HSE06 on r2SCAN geometries run on InGaZnO4 in a low-density amorphous state at 4.75 g/cm³, In atom (bonded to 4 O; to 5 O without the defect; 2.27 Å from the defect) at an O vacancy (charge 0; the missing O was bonded to 3 In; nearest metals In at 1.8 Å, In at 1.9 Å, In at 2.3 Å, Ga at 3.2 Å and Zn at 3.6 Å) (remark: such values missed their lab check, which had only other elements; a learned potential made the glass) finished: C_Q (e²qQ/h) of ¹¹⁵In = -359 MHz